compound; symmetry; functional; calculated largest energy gap near the Fermi level [eV]; calculated gap between the highest occupied and lowest unoccupied levels [eV]
Ba3WO5Cl2; P21/m; r2SCAN0; 6.279; 6.279
MgZnGa₂Al₂O₈; Imm2, #44; HSE06; 5.425; 5.425